Simulation summary

When Ti at the Y position (Ti_Y) (6-fold site) in hexagonal YCo₃Ga₂ in P6/mmm, hexagonal (1 in 6) is calculated with PBEsol, the density of states within about 0.4 eV of the Fermi level is 1.058 states/eV per atom, the spin polarisation near the Fermi level is -23.64 %, the net spin moment of the cell is 4.706 μB and the largest spin moment on one atom is 0.879 μB.